DFT results

Within HSE, Re on Hf's site in HfZrO4 (space group P21) (an ordered alloy) is found to have a shortest Re–O bond length, q = -5 of 2.03 Å and a Re displacement from the ideal lattice site, charge state -5 of 0.97 Å.